First-principles data

Calculations on Ni2CuZn4 in I4/mmm with DFT (r2SCAN) yield a density of states within about 0.2 eV of the Fermi energy of 0.317 states/eV per atom.

Calculations on InCu5Sn2 in Amm2 with optB86b-vdW (remark: doubtful) yield a density of states within about 0.2 eV of the Fermi energy of 0.234 states/eV per atom.

Calculations on HfAuCuIn in F-43m (on the lattice of HfPdCuIn) with DFT (LDA) yield a density of states within about 0.2 eV of the Fermi energy of 0.310 states/eV per atom and an average electron speed at the Fermi level of 7.378 10⁵ m/s.

With DFT (PBEsol), we obtain for PrFe2SiGe in Cmcm a density of states within about 0.2 eV of the Fermi energy of 1.348 states/eV per atom, a spin polarisation near the Fermi level of 56.06 % and a maximum site-projected spin moment of 1.903 μ_B.